| Formula | System | Functional | Remark | Binding energy Eb of the molybdenum 3d5/2 level with respect to the Fermi energy after calibration to one experimental line [eV] | Mo 3d5/2 binding energy shift relative to the substrate peak [eV] |
|---|---|---|---|---|---|
| Mo(110), with half a layer of O in threefold hollows (2×1) | surface Mo atom (bonded to O and 10 Mo, and to C of the adsorbate; 0.9 Å below the adsorbate-free surface's top heavy atom) beside intact adsorbed 1,3-dimethylimidazol-2-ylidene, coverage 0.89 per nm² | PBEsol ΔSCF on r²SCAN+rVV10 geometries | its lab check passed, but had no case like this | 228.06 | 0.16 |